DFT results

Formula  System  Method  Remark  E_max(proposed path) − E(gas-phase reactant) [eV]
dissociation of adsorbed N2O into adsorbed N2 and O on N(CH3)2-precovered Mo(110) (4.5 N(CH3)2 per nm²)  slab cell with a surface area of 1.12 nm²  optB88-vdW//rev-vdW-DF2  the same calculation in rev-vdW-DF2 missed its lab check on clean surfaces' barriers; the barrier may be far too high, as the path may not begin at the reactant's lowest pose; the barrier may be far too high, as the top wasn't joined to the reactant; any barrier to entering the layer is left out; no saddle, as the path falls straight to the products  -1.97